DFT results

H<sub>2</sub> adsorbed on Mo(110) already carrying 2.7 N(CH<sub>3</sub>)<sub>2</sub> adsorbates per square nanometre, slab cell with a surface area of 1.12 nm² / rev-vdW-DF2 (remark: an adsorbed state may be short-lived) / d<sub>min</sub>(H–Mo), adsorbate H to surface Mo 1.88 angstrom / internal H-H bond length of the adsorbate 0.90 angstrom